| formula | case | functional | remark | result |
|---|---|---|---|---|
| hydroxylated monoclinic HfO2(-111) surface with terminal and bridging OH densities of 2.3 and 2.3 nm⁻², respectively | reaction O-H* + GaEt3 → O-GaEt2* + C2H6 (first ligand exchange), 1.31 nm² surface cell | r2SCAN+rVV10 | other bonds change too | qB(reacting H, TS) 0.48 e; qB(reacting Ga, TS) 1.44 e; qB(reacting C, TS) -0.43 e |
| amorphous Si3N4 with 4.3 NH2 and 4.3 NH per nm² | reaction N-H* + HfCl4 → N-HfCl3* + HCl at a full inhibitor layer of butanoic acid (bound by nPrCOOH + NH2* → C4H7O2* + NH3; 4.3 per nm²), less one molecule per cell,, 1.16 nm² cell | r2SCAN+rVV10 | one patch of a glass that a learned potential made; the slab has a lower form | QTAIM charge of the reacting H atom at the transition state 0.42 e; QTAIM charge of the reacting Hf atom at the transition state 2.51 e; QTAIM charge of the reacting Cl atom at the transition state -0.59 e |
| amorphous SiO2 surface bearing 4.1 OH groups per nm² | reaction O-H* + Hf(OtBu)4 → O-Hf(OtBu)3* + tBuOH (Hf(OtBu)4 = tetrakis(tert-butoxo)hafnium) at a full inhibitor layer of bis(dimethylamino)dimethylsilane (bound by SiMe2(NMe2)2 + H* → SiC4H12N* + C2H7N; 2.1 per nm²), 1.45 nm² supercell | r2SCAN+rVV10 | one patch of a glass that a learned potential made; the slab has a lower form | QTAIM charge of the reacting H atom at the transition state 0.66 e; QTAIM charge of the reacting Hf atom at the transition state 2.66 e |